Calculated properties

Be incorporated on the Ga sublattice neighboring Si incorporated on the In sublattice in CuAu-I ordered In0.5Ga0.5As [P-4m2, No. 115] (an ordered alloy, in its lowest form at each charge) was studied in HSE06 hybrid DFT (remark: not checked against measurements), where its Ω_rel at q = 0 equals -29.1 Å^3, its rate of change of formation energy with (001) in-plane biaxial tensile strain at charge 0 equals 105 meV/%, its min ∂E_form/∂ε for uniaxial stress along tetragonal [100], tension positive, minimum taken over orientations, charge state q = 0 equals 51 meV/% and its max. dE_f/dε over orientations (uniaxial stress ∥ [100], tetragonal cell, tensile ε > 0, q = 0) equals 52 meV/%. Be on Al's site next to Mg on Al's site in wurtzite AlN [P63mc] (in its lowest form at each charge) was studied in DD-r2SCAN (remark: the pair may not be bound; not checked against measurements), where its V_rel (q = -2, EF = VBM) equals 1.7 Å^3, its ΔV_rel (q = -2, EF = EC) equals -12.3 Å^3, its linear strain dependence of the formation energy under in-plane biaxial tension on (001), defect charge -2, Fermi level pinned at the valence band edge equals -270 meV/%, its strain derivative of the defect formation energy for uniaxial stress along [100] (tensile strain positive), charge state -2, EF at the VBM, minimum over defect orientations equals -98 meV/% and its maximum strain derivative of the defect formation energy over orientations, uniaxial tension along [100], charge state -2, Fermi level at the VBM equals -93 meV/%. B incorporated on the Si sublattice neighboring Y incorporated on the Hf sublattice in hafnon (HfSiO4) (in its lowest form at each charge) was studied in HSE06 hybrid DFT (remark: the pair may not be bound; not checked against measurements), where its V_rel (q = -2, EF = VBM) equals 3.2 Å^3, its ΔV_rel (q = -2, EF = EC) equals -4.7 Å^3, its linear strain dependence of the formation energy under in-plane biaxial tension on (001), defect charge -2, Fermi level pinned at the valence band edge equals -96 meV/%, its strain derivative of the defect formation energy for uniaxial stress along [100] (tensile strain positive), charge state -2, EF at the VBM, minimum over defect orientations equals -46 meV/% and its maximum strain derivative of the defect formation energy over orientations, uniaxial tension along [100], charge state -2, Fermi level at the VBM equals -44 meV/%. A substitutional C dopant neighboring a substitutional N dopant in Ge (in its lowest form at each charge) was studied in r2SCAN meta-GGA, where its V_rel (q = -2, EF = VBM) equals -13.0 Å^3, its ΔV_rel (q = -2, EF = EC) equals -27.9 Å^3, its (dE_f/dε_∥)_min over orientations, (001) biaxial strain, tension positive, q = -2, EF = E_VBM equals 6 meV/%, its upper bound over defect orientations of the formation energy change per unit tensile biaxial strain in the (001) plane, charge -2, Fermi level at VBM equals 186 meV/%, its strain derivative of the defect formation energy for uniaxial stress along [110] (tensile strain positive), charge state -2, EF at the VBM, minimum over defect orientations equals -45 meV/% and its maximum strain derivative of the defect formation energy over orientations, uniaxial tension along [110], charge state -2, Fermi level at the VBM equals 166 meV/%. Within DD-r2SCAN, Ga incorporated on the Si sublattice neighboring a C interstitial in 4H-SiC [P6_3mc, No. 186] (in its lowest form at each charge) (remark: not checked against measurements) is found to have a V_rel (q = +1, EF = VBM) of 14.8 Å^3, a ΔV_rel (q = +1, EF = EC) of 15.3 Å^3, a linear strain dependence of the formation energy under in-plane biaxial tension on (001), defect charge +1, Fermi level pinned at the valence band edge of -334 meV/%, a strain derivative of the defect formation energy for uniaxial stress along [100] (tensile strain positive), charge state +1, EF at the VBM, minimum over defect orientations of -138 meV/% and a maximum strain derivative of the defect formation energy over orientations, uniaxial tension along [100], charge state +1, Fermi level at the VBM of -130 meV/%. Cl migration by the interstitial mechanism in MoSi2 [I4/mmm] (on the way Cl takes a site of Si and pushes that atom out, at the highest saddle for diffusion within the (001) plane, Cl next to 3 Si and 3 Mo, host Si displaced off the lattice sites) was studied in r2SCAN meta-GGA (remark: rough, from a coarse k-mesh), where its relaxation volume ΔV_rel equals 25.5 Å^3. Within DD-r2SCAN, Na incorporated on the Zn sublattice neighboring a missing S atom in cubic ZnS (in its lowest form at each charge) (remark: not checked against measurements) is found to have a V_rel (q = -1, EF = VBM) of -14.8 Å^3, a ΔV_rel (q = -1, EF = EC) of -24.7 Å^3, a linear strain dependence of the formation energy under in-plane biaxial tension on (001), defect charge -1, Fermi level pinned at the valence band edge of 59 meV/%, a strain derivative of the defect formation energy for uniaxial stress along [110] (tensile strain positive), charge state -1, EF at the VBM, minimum over defect orientations of 8 meV/% and a maximum strain derivative of the defect formation energy over orientations, uniaxial tension along [110], charge state -1, Fermi level at the VBM of 52 meV/%. Within r2SCAN meta-GGA, O incorporated on the F sublattice neighboring O incorporated on the F sublattice in CaF2 [Fm-3m, No. 225] (in its lowest form at each charge) (remark: not checked against measurements) is found to have a V_rel (q = +2, EF = VBM) of 14.6 Å^3 and a ΔV_rel (q = +2, EF = EC) of 36.1 Å^3.